potassium iodide, two-dimensional structure by HSEsol → calculated minimum vertical band gap 5.081 eV
cadmium zinc selenide (CdZnSe₂) [R3m], under biaxial strain of +3% in the (0001) plane, other dimensions fixed by RPBE → energy relative to the unstrained structure 14.29 meV per atom, average in-plane normal stress (+ tensile, − compressive) 2.591 GPa
zirconium ditelluride [P3̄m1], under biaxial strain of -1% in the (0001) plane by LDA → lowest ω_opt(Γ) (< 0 if imaginary) 103.8 1/cm
WMoSe₂Te₂ [P3m1], under biaxial strain of -2% in the (0001) plane by HSE06@PBE → calculated minimum vertical band gap 1.831 eV
cesium copper tribromide [C222₁] by PBEsol → E_form -1.07 eV atom⁻¹
cadmium zinc oxide (CdZn₂O₃) [I4̄m2], under biaxial strain of -0.75% in the (001) plane by HSE06@PBE → calculated minimum vertical band gap 1.719 eV
zirconium molybdenum nitride (ZrMoN₂) [P3̄m1], at the lattice parameters of NbMoN₂ by PBEsol → mean NN distance 2.162 angstrom, ⟨dNN⟩ (Zr site, 6-fold coordination) 2.241 angstrom
yttrium gallium nitride (YGaN₂) [P3m1] by r²SCAN (remark: without LO-TO splitting) → top zone-centre optical mode 645 1/cm
rock-salt strontium sulphide by PBE+D3 → calculated minimum vertical band gap 2.941 eV [experiment: smallest direct gap 4.83 eV (NaCl structure, 2 K, at X)]
Ge₂Bi₃SbTe₈, two-dimensional structure, ε_biax = +1.5% in plane by PBEsol → valence band maximum below the vacuum level 5.18 eV
Rh3Ge2Se2 [R-3m] by SevenNet-l3i5 (machine-learned potential) → lowest ω_opt(Γ) (< 0 if imaginary) -106.0 1/cm
tin silicide (SnSi₁₃) [R3] by PBEsol → polycrystalline shear wave velocity 4.564 km/s, Debye characteristic temperature from elastic data 546.9 K